{"compound": "low-density a-InGaZnO₄ model with ρ = 5.24 g·cm⁻³", "system": "Zn atom (bonded to 4 O; 3.30 Å from the defect) at an O vacancy holding one H (charge -1; as H on metal; the missing O was bonded to 2 Ga and 1 Zn; nearest metals Ga at 1.7 Å, Ga at 1.8 Å, Zn at 3.1 Å, Zn at 3.3 Å and In at 3.4 Å)", "method": "HSE06 on r2SCAN geometries", "remark": "such values missed their lab check; a learned potential made the glass; metals trap two of the electrons, and in HSE06 such forms are almost never as stable as charge +1", "nuclear quadrupole coupling constant C_Q of ⁶⁷Zn [MHz]": 24.4}